{"compound": "Sn₃Au₄GeAs₄", "space_group": "P1, No. 1", "method": "rev-vdW-DF2", "remark": "doubtful: it includes the strain energy of another functional's geometry", "energy of mixing ΔE_mix (reference states: AuSnAs and AuGeAs, both in space group C2) [meV per atom]": 8.342}